compound	space group	method	remark	result
SrPt2In	R-3m, rhombohedral	r²SCAN	-	Sr-site Vzz -8.03 ×10²¹ V/m²; EFG asymmetry parameter η at the Sr site 0.00; magnitude of the Sr quadrupole coupling constant 59.2 MHz; position of the highest-frequency peak in the strontium NQR spectrum 9.87 MHz; In-site Vzz 22.1 ×10²¹ V/m²; EFG asymmetry parameter η at the In site 0.00
Zr6Fe2Ir	Immm, orthorhombic	r²SCAN	-	formation energy -0.2 eV per atom
K2HfOsO6	Fm-3m, cubic	HSE	-	magnitude of the largest Os magnetic moment within atomic spheres 0.86 μB
ZrCrPt6	P4/mmm, tetragonal	r²SCAN	-	C11 334 GPa; C12 186 GPa; C13 184 GPa; C33 336 GPa; C44 114 GPa; C66 124 GPa
Ta6WRu3	P2_1/m, monoclinic	r²SCAN	-	V/N 16 Å³/atom
ZnMn3O7·3H2O	R-3	r2SCAN+SOC	-	magnetocrystalline anisotropy constant 0.097 MJ/m³; magneto-crystalline anisotropy energy E_MCA 0.034 meV per magnetic atom; spin magnetisation 0.63 T
C11H20Cl2GeN2	Cc, monoclinic	r2SCAN+rVV10	-	electron effective mass at 3° from the c axis 4.4 m₀; effective mass of electrons at an angle of 3° to the normal of the (100) plane 5.3 m₀; electron effective mass along b 7.8 m₀
Zr8Rh3Cu	P4/mmm, tetragonal	r²SCAN	-	incompressibility 133 GPa
Mo12Ge3Si	Pmmm	r²SCAN	-	Mo 4d orbital occupancy per atom 5.3; DOS-weighted average of E − EF over occupied Mo 4d states -3.11 eV; Ge 4s orbital occupancy per atom 1.2; DOS-weighted average of E − EF over occupied Ge 4s states -10.41 eV; Ge 4p orbital occupancy per atom 2.9; DOS-weighted average of E − EF over occupied Ge 4p states -4.52 eV
Pd2Au3Sn8	P2/m, monoclinic	r²SCAN	-	Fermi-level DOS including spin-orbit effects 0.37 per eV per atom
Hf4O	Fdd2	r²SCAN	metallic, and in good metals electrons carry most of the heat	B/G ratio 1.84; P-wave velocity VP 4.35 km/s; vt 2.44 km/s; average elastic wave velocity vm 2.72 km/s; Debye temperature 307 K; minimum lattice thermal conductivity 0.74 W/mK
La6RhP2S3	C2/m, monoclinic	r2SCAN+rVV10	-	product of resistivity and electron mean free path along the least favourable axis 93.2 ×10⁻¹⁶ Ω m²